First-principles data

- silver containing dissolved germanium at 700 kelvin: r2SCAN free energy of segregation to grain boundaries -0.227 eV, segregation energy at the deepest site -0.431 eV, volume added per dissolved atom 0.090 Å³
- Fe in Pt at 650 K: r2SCAN free energy of segregation to grain boundaries 0.077 eV, segregation energy at the deepest site -0.118 eV, volume added per dissolved atom -2.257 Å³
- tungsten containing dissolved tellurium at 650 kelvin: r2SCAN free energy of segregation to grain boundaries -2.102 eV, segregation energy at the deepest site -2.796 eV, volume added per dissolved atom 3.600 Å³
- Mn in Pt at 700 K: r2SCAN free energy of segregation to grain boundaries 0.096 eV, segregation energy at the deepest site -0.120 eV, volume added per dissolved atom -1.138 Å³
- molybdenum containing dissolved osmium at 400 kelvin: r2SCAN free energy of segregation to grain boundaries -0.924 eV, segregation energy at the deepest site -1.270 eV, volume added per dissolved atom -1.562 Å³
- V in Ag at 600 K: r2SCAN free energy of segregation to grain boundaries -0.035 eV, segregation energy at the deepest site -0.056 eV, volume added per dissolved atom -0.747 Å³
- silver containing dissolved boron at 900 kelvin: r2SCAN free energy of segregation to grain boundaries -0.231 eV, segregation energy at the deepest site -0.742 eV, volume added per dissolved atom 10.963 Å³
- Y in Au at 900 K: r2SCAN free energy of segregation to grain boundaries -0.360 eV, segregation energy at the deepest site -0.602 eV, volume added per dissolved atom 8.542 Å³
- Au in Ru at 900 K: r2SCAN free energy of segregation to grain boundaries -0.654 eV, segregation energy at the deepest site -0.930 eV, volume added per dissolved atom 3.464 Å³
- molybdenum containing dissolved hydrogen at 600 kelvin: r2SCAN free energy of segregation to grain boundaries -0.767 eV, segregation energy at the deepest site -0.940 eV, volume added per dissolved atom 3.038 Å³
- titanium containing dissolved nitrogen at 800 kelvin: r2SCAN free energy of segregation to grain boundaries -0.088 eV, segregation energy at the deepest site -0.057 eV, volume added per dissolved atom 4.468 Å³
- ruthenium containing dissolved vanadium at 800 kelvin: r2SCAN free energy of segregation to grain boundaries -0.167 eV, segregation energy at the deepest site -0.204 eV, volume added per dissolved atom -0.436 Å³
- aluminum containing dissolved silver at 450 kelvin: r2SCAN free energy of segregation to grain boundaries -0.223 eV, segregation energy at the deepest site -0.273 eV, volume added per dissolved atom 1.893 Å³
- molybdenum containing dissolved tin at 900 kelvin: r2SCAN free energy of segregation to grain boundaries -0.810 eV, segregation energy at the deepest site -1.173 eV, volume added per dissolved atom 3.962 Å³
- ruthenium containing dissolved antimony at 500 kelvin: r2SCAN free energy of segregation to grain boundaries -0.742 eV, segregation energy at the deepest site -1.065 eV, volume added per dissolved atom 5.921 Å³
- Ru in Ti at 400 K: r2SCAN free energy of segregation to grain boundaries -0.755 eV, segregation energy at the deepest site -0.860 eV, volume added per dissolved atom -4.835 Å³
- rhodium containing dissolved nitrogen at 650 kelvin: r2SCAN free energy of segregation to grain boundaries -1.047 eV, segregation energy at the deepest site -1.163 eV, volume added per dissolved atom 8.607 Å³
- platinum containing dissolved molybdenum at 700 kelvin: r2SCAN free energy of segregation to grain boundaries 0.051 eV, segregation energy at the deepest site -0.272 eV, volume added per dissolved atom -0.402 Å³
- silver containing dissolved rhenium at 500 kelvin: r2SCAN free energy of segregation to grain boundaries -0.034 eV, segregation energy at the deepest site -0.063 eV, volume added per dissolved atom -1.866 Å³
- copper containing dissolved tin at 650 kelvin: r2SCAN free energy of segregation to grain boundaries -0.601 eV, segregation energy at the deepest site -1.007 eV, volume added per dissolved atom 10.581 Å³
- tungsten containing dissolved iridium at 600 kelvin: r2SCAN free energy of segregation to grain boundaries -1.777 eV, segregation energy at the deepest site -2.347 eV, volume added per dissolved atom -1.354 Å³
- palladium containing dissolved hafnium at 900 kelvin: r2SCAN free energy of segregation to grain boundaries 0.055 eV, segregation energy at the deepest site -0.177 eV, volume added per dissolved atom 3.911 Å³
- Ga in hcp Co at 750 K: r2SCAN free energy of segregation to grain boundaries -0.095 eV, segregation energy at the deepest site -0.233 eV, volume added per dissolved atom 3.021 Å³
- nickel containing dissolved aluminum at 650 kelvin: r2SCAN free energy of segregation to grain boundaries -0.144 eV, segregation energy at the deepest site -0.189 eV, volume added per dissolved atom 1.795 Å³
- copper containing dissolved arsenic at 800 kelvin: r2SCAN free energy of segregation to grain boundaries -0.590 eV, segregation energy at the deepest site -0.862 eV, volume added per dissolved atom 5.120 Å³
- cobalt containing dissolved manganese at 400 kelvin: r2SCAN free energy of segregation to grain boundaries -0.297 eV, segregation energy at the deepest site -0.523 eV, volume added per dissolved atom 2.549 Å³
- silver containing dissolved oxygen at 850 kelvin: r2SCAN free energy of segregation to grain boundaries -0.281 eV, segregation energy at the deepest site -0.703 eV, volume added per dissolved atom 13.242 Å³
- Nb in an hcp Co matrix (T = 850 K): r2SCAN free energy of segregation to grain boundaries -0.311 eV, segregation energy at the deepest site -0.429 eV, volume added per dissolved atom 7.050 Å³
- copper containing dissolved magnesium at 400 kelvin: r2SCAN free energy of segregation to grain boundaries -0.484 eV, segregation energy at the deepest site -0.618 eV, volume added per dissolved atom 5.379 Å³
- cobalt containing dissolved phosphorus at 400 kelvin: r2SCAN free energy of segregation to grain boundaries -1.166 eV, segregation energy at the deepest site -1.377 eV, volume added per dissolved atom -0.524 Å³
- nickel containing dissolved lanthanum at 900 kelvin: r2SCAN free energy of segregation to grain boundaries -2.225 eV, segregation energy at the deepest site -2.538 eV, volume added per dissolved atom 16.344 Å³
- Cr in Ru at 450 K: r2SCAN free energy of segregation to grain boundaries -0.179 eV, segregation energy at the deepest site -0.193 eV, volume added per dissolved atom -0.998 Å³